Computed values

| Compound | Space group | Case | Method | Remark | Formation energy E_f [eV] |
|---|---|---|---|---|---|
| SrAg5 | F-43m | neutral Ag vacancy (6-fold site), 24-atom cell, Ag-rich | DFT-r2SCAN | - | 0.56 |
| In2NP | Cm | neutral In vacancy (site 1 of 6), 36-atom cell, from the pure elements | WC | doubtful: it includes the strain energy of another functional's geometry | 2.98 |
| CaRu2O6 | P-31m, #162 | neutral Ca-on-Ru antisite, 27-atom cell, from the pure elements | DFT-r2SCAN | doubtful: the cells may be in different spin or electronic states, so their differences needn't come from the stated change | -3.54 |
| SrZn4Si3 | P4/mmm, #123 | neutral Si-on-Zn antisite, 32-atom cell, from the pure elements | MACE-MPA-0 (machine-learned potential) | - | 0.83 |
| Ti7TaC4 | R3m, #160 | neutral Ti-site vacancy (site 3 of 3), 24-atom cell, from the pure elements | DFT-r2SCAN | - | 4.62 |
| Ba8Sr6Ir | R-3, #148 | neutral C at an interstitial site, 30-atom cell, from the pure elements | rev-vdW-DF2 | doubtful: it includes the strain energy of another functional's geometry | 1.16 |
| MgWPt2 | P4/mmm, #123 | neutral Pt-on-Mg antisite, 32-atom cell, from the pure elements | DFT-PBEsol | - | 0.07 |
| MnFe6CoB4 | Cmm2, #35 | neutral Co-on-Fe antisite (next to 4 B, 1 Co, 7 Fe and 3 Mn), 36-atom cell, from the pure elements | DFT-PBEsol | - | 0.06 |
| Sc2Se3 | P-31c | neutral O interstitial, 40-atom cell, Se-rich | OFR2 | doubtful: it includes the strain energy of another functional's geometry | -1.48 |
| BaPtPd2 | C2/m | neutral N interstitial, 36-atom cell, from the pure elements | DFT-r2SCAN | - | 1.30 |
| Pb2SnSeTe2 | P1, #1 | neutral Se-site vacancy (next to 4 Pb and 2 Sn), 24-atom cell, from the pure elements | DFT (LDA) | doubtful: it includes the strain energy of another functional's geometry | 2.30 |
| Ag5SnSe6 | C2/m, #12 | neutral Se-on-Ag antisite (site 2 of 3), 36-atom cell, from the pure elements | PET-OMAD-S (machine-learned potential) | - | 0.25 |
| CdZn5SSe5 | P3m1, #156 | neutral Se-site vacancy (site 2 of 5), 36-atom cell, from the pure elements | PET-OMat-S (machine-learned potential) | - | 3.51 |
| Hf3Rh3Ni2B | P-62m, #189 | neutral Ni-site vacancy, 27-atom cell, from the pure elements | DFT-HSE06 | doubtful: it includes the strain energy of another functional's geometry | 1.67 |
| SrInGeH | P3m1 | neutral In vacancy, 36-atom cell, from the pure elements | SevenNet-l3i5 (machine-learned potential) | - | 1.33 |
| NbRuNiAl | I-4m2 | neutral Ru-on-Nb antisite, 32-atom cell, from the pure elements | DFT-PBEsol | - | 0.72 |
| Si5C | P2/m, #10 | neutral C-site vacancy, 48-atom cell, Si-rich | SG4 | doubtful: it includes the strain energy of another functional's geometry | 2.18 |
| RhCu2In | I-4m2 | neutral In-on-Rh antisite, 32-atom cell, from the pure elements | vdW-DF3-opt1 | doubtful: it includes the strain energy of another functional's geometry | 1.51 |
| GaAlNP | Pmn21 | neutral N interstitial, 32-atom cell, from the pure elements | MS-B86bl | doubtful: it includes the strain energy of another functional's geometry | 1.16 |
| Cs3PS3 | R3m, #160 | neutral Li at an interstitial site, 56-atom cell, from the pure elements | r²SCAN+D4 | - | 0.33 |
| ordered Mg0.25Cd0.5Zn0.25O | P2/m, #10 | neutral Cd-on-Mg antisite, 32-atom cell, from the pure elements | DFT (LDA) | doubtful: it includes the strain energy of another functional's geometry | 3.51 |
| In4PAs3 | Pm | neutral H interstitial, 32-atom cell, from the pure elements | DFT-HSE06 | doubtful: it includes the strain energy of another functional's geometry | 1.77 |
| Sc4Sb2PS | P2/m | neutral Sb vacancy (site 1 of 2), 32-atom cell, from the pure elements | r²SCAN+SOC | doubtful: it includes the strain energy of another functional's geometry | 2.69 |
| TaPtAl | F-43m | neutral Al vacancy, 24-atom cell, from the pure elements | DFT-r2SCAN | - | 4.35 |
| Ag2CuAl4 | Imm2, #44 | neutral Al-site vacancy (next to 5 Ag, 3 Al and 4 Cu), 35-atom cell, from the pure elements | DFT-PBEsol | - | 0.96 |
| YAu6Al | C2/m, #12 | neutral Y-site vacancy, 32-atom cell, from the pure elements | DFT-PBEsol | - | 3.38 |
| Ti3TaPt2Al6 | Imm2 | neutral Al vacancy (site 2 of 6), 24-atom cell, from the pure elements | DFT-HSE06 | doubtful: it includes the strain energy of another functional's geometry | 2.45 |
| Mg4IrRh3 | R-3m, #166 | neutral Ir-site vacancy, 32-atom cell, from the pure elements | MS0 | doubtful: it includes the strain energy of another functional's geometry | 0.69 |
| La2Cl5At | Pm, #6 | neutral At-site vacancy, 32-atom cell, from the pure elements | DFT-r2SCAN | - | 3.00 |
| Cd5ZnS3Se3 | Pm, #6 | neutral Cd-site vacancy (site 1 of 5), 24-atom cell, from the pure elements | SG4 | - | 3.48 |
| Ba2P7I | P21/m | neutral P vacancy (site 5 of 5), 40-atom cell, from the pure elements | DFT-r2SCAN | - | 2.17 |
| CoPtNiSi3 | R3m, #160 | neutral Pt-site vacancy, 24-atom cell, from the pure elements | DFT-r2SCAN | - | 1.91 |